Computed values

TiMo2N4 [Pnnm]; BEEF-vdW; atomic volume 11 Å^3/atom